r²SCAN+rVV10 predicts that a film of SnO2(110) on AlGaN2(010) [wurtzite (10-10)] has a work of separation W_sep of 1.35 J/m², a shortest interatomic distance across the interface of 1.84 Å and a dipole-induced potential shift at the interface of 1.02 eV.

r²SCAN+rVV10 predicts that a film of La2Hf2O7(110) on GaP(110) has a work of separation W_sep of 0.906 J/m², a shortest interatomic distance across the interface of 1.91 Å and a dipole-induced potential shift at the interface of -1.69 eV.